{"formula": "B11 TiCu", "case": "+3% shear strain between [100] and [001]", "xc": "DFT-LDA", "mean density of states in a window of roughly ±0.2 eV centred on EF [states/eV per atom]": 0.620, "mean Fermi velocity ⟨vF⟩ [10⁵ m/s]": 3.817}
{"formula": "LaCu₂GaGe", "sg": "I4mm", "xc": "PET-OMAD-S (machine-learned potential)", "average volume per atom [Å3/atom]": 17.7}
{"formula": "sudovikovite (platinum diselenide)", "case": "+2.25% shear strain between [11-20] and [0001]", "xc": "rVV10", "mean density of states in a window of roughly ±0.2 eV centred on EF [states/eV per atom]": 0.265, "mean Fermi velocity ⟨vF⟩ [10⁵ m/s]": 3.954, "energy difference ΔE with respect to the unstrained lattice [meV atom⁻¹]": 0.931, "shear component of the stress tensor [GPa]": 0.602}
{"formula": "Fe₂Co", "sg": "I4/mmm", "case": "at 8 GPa", "xc": "HSE", "remark": "without LO-TO splitting", "highest phonon wavenumber at q = 0 (without LO–TO splitting) [cm^-1]": 339}
{"formula": "AlGa3SnAs2Se", "sg": "Cm", "xc": "PET-MAD-S 1.6 (machine-learned potential)", "E_f [eV atom⁻¹]": -0.35}
{"formula": "LiRb₂TeF", "sg": "P4/mmm", "xc": "PBEsol+D3", "average volume per atom [Å3/atom]": 27.4}
{"formula": "HgZn2S3", "sg": "R3m", "xc": "AM05+U", "effective mass of electrons [m0]": 0.13}
{"formula": "La₅LuIn₂N₂", "sg": "I4/mmm", "xc": "GGA-PBEsol", "remark": "without LO-TO splitting", "highest phonon wavenumber at q = 0 (without LO–TO splitting) [cm^-1]": 402}
{"formula": "LuAlCO", "sg": "R3̄m", "case": "on the lattice of ScAlCO", "xc": "HSE", "calculated Eg^dir [eV]": 2.103}
{"formula": "RbLi₂SbBr₆", "sg": "R3̄", "xc": "DSH", "calculated band gap Eg [eV]": 4.97}
{"formula": "Ti₂Bi", "sg": "I4/mmm", "case": "+3% biaxial strain in the (100) plane, other dimensions held", "xc": "GGA-PBEsol", "mean density of states in a window of roughly ±0.2 eV centred on EF [states/eV per atom]": 1.287, "energy difference ΔE with respect to the unstrained lattice [meV atom⁻¹]": 24.10, "direction-averaged in-plane stress σip (positive for tension) [GPa]": 5.972}
{"formula": "Sc₂AgP₂O", "sg": "C2/m", "xc": "GGA-PBEsol", "remark": "without LO-TO splitting", "highest phonon wavenumber at q = 0 (without LO–TO splitting) [cm^-1]": 499}